r²SCAN+rVV10 run on monoclinic NaTaOCl4 in C2 finished: ΔEf = -2.09 eV atom⁻¹
r²SCAN run on orthorhombic LaAlH2 in Cmcm finished: ΔEf = -0.55 eV atom⁻¹
r²SCAN+rVV10 run on rhombohedral BS finished: ΔEf = -0.49 eV atom⁻¹
r²SCAN run on cubic Ca3MgHg4 in Im-3m finished: ΔEf = -0.48 eV atom⁻¹
r²SCAN run on NaPt in P-6m2 finished: ΔEf = -0.23 eV atom⁻¹
r²SCAN run on hexagonal CaIn2 in P63/mmc finished: ΔEf = -0.59 eV atom⁻¹
r²SCAN run on NbP5O15 in P1 finished: ΔEf = -2.27 eV atom⁻¹
HSE06 run on KNa2BN2 in I4/mmm finished: ΔEf = -0.51 eV atom⁻¹
r²SCAN run on tetragonal BaPd2BiSb in P4/nmm finished: ΔEf = -0.80 eV atom⁻¹
r²SCAN+rVV10 run on orthorhombic SO2Cl2 in Fdd2 finished: ΔEf = -0.87 eV atom⁻¹
r²SCAN+rVV10 run on tetragonal Cs2SbBr4 in I4/mmm finished: ΔEf = -1.34 eV atom⁻¹
r²SCAN+rVV10 run on monoclinic Mg5Sb2Br4 in C2 finished: ΔEf = -1.00 eV atom⁻¹
r²SCAN run on orthorhombic CuHg2S2I in Cmc21 finished: ΔEf = -0.26 eV atom⁻¹
r²SCAN+rVV10 run on monoclinic LaMg2I7 in C2/m finished: ΔEf = -1.43 eV atom⁻¹
r²SCAN run on cubic ScMnRh2 in Fm-3m finished: ΔEf = -0.78 eV atom⁻¹
r²SCAN run on BaB2C6 in Cccm finished: ΔEf = -0.24 eV atom⁻¹
PBEsol run on tetragonal LiGa2Al in P4/mmm finished: ΔEf = -0.18 eV atom⁻¹
r²SCAN run on hexagonal Zr2CP in P63/mmc finished: ΔEf = -1.24 eV atom⁻¹
PBEsol run on hexagonal ZrCuSi in P63/mmc finished: ΔEf = -0.70 eV atom⁻¹
r²SCAN+rVV10 run on triclinic TlGe3AsSe5 in P1 finished: ΔEf = -0.27 eV atom⁻¹
HSE06 run on β-BiAsO4 finished: ΔEf = -1.29 eV atom⁻¹ [observed: BiAsO4 (phase not stated): formation enthalpy -795.21 kJ/mol (298.15 K)]
r²SCAN+rVV10 run on hexagonal CaGaAlAs2 in P63mc finished: ΔEf = -0.81 eV atom⁻¹
r²SCAN run on hexagonal Na4LiAuBi2 in P-6m2 finished: ΔEf = -0.48 eV atom⁻¹
r²SCAN+rVV10 run on CsCu2I3 in Cmcm finished: ΔEf = -0.73 eV atom⁻¹